Cu2 Ge1 Ni1 O5 [C2/m] | r2SCAN meta-GGA | ρ 5.340 g/cm³ | average distance from each atom to its closest neighbor 1.834 angstrom | unit-cell parameter a 9.543 angstrom | lattice parameter b 6.283 angstrom | cell length c 7.993 angstrom | β (conventional cell) 118.5 deg
Al1 Cu1 S1 Te1 [P-4] | r2SCAN meta-GGA | ρ 4.596 g/cm³ | average distance from each atom to its closest neighbor 2.406 angstrom | unit-cell parameter a 5.703 angstrom | cell length c 11.12 angstrom | average distance between Te and its 4 nearest neighbours 2.575 angstrom
Sr2Mn4Si3Ge [Amm2] | r2SCAN meta-GGA | ρ 4.604 g/cm³ | average distance from each atom to its closest neighbor 2.694 angstrom | unit-cell parameter a 6.069 angstrom | lattice parameter b 6.063 angstrom | cell length c 10.82 angstrom | average distance between Ge and its 4 nearest neighbours 2.586 angstrom
Co4 Mo1 Nb3 Si4 [Pm] | r2SCAN meta-GGA | ρ 7.711 g/cm³ | average distance from each atom to its closest neighbor 2.374 angstrom | unit-cell parameter a 6.167 angstrom | lattice parameter b 3.616 angstrom | cell length c 6.980 angstrom | β (conventional cell) 90.37 deg